Task: estimate the PBE result for the GeSi2(100) surface [Imm2] (7.8 Å film, hydrogen-capped).
Answer: ionization energy 4.5 eV

Q: What does SevenNet-l3i5 (machine-learned potential) give for the (001) surface of RbLiF2 [C2/c] (11.6 Å film)?
A: The surface energy per unit area is 0.4 J m⁻².

Task: estimate the revPBE result for Ta substituting for Ti (site 2 of 2) in HfZrTi2O8 [P2] (1 in 4).
Answer: total magnetic moment per cell 1 μB and largest on-site spin moment 0.349 μB

Q: What does rev-vdW-DF2 give for SnZnSSe [R3m]?
A: The unit-cell parameter a is 3.892 Å, the c lattice constant is 23.87 Å, the ρ_calc is 4.694 g/cm³, the average nearest-neighbor distance is 2.505 Å and the average interlayer distance d is 7.956 Å.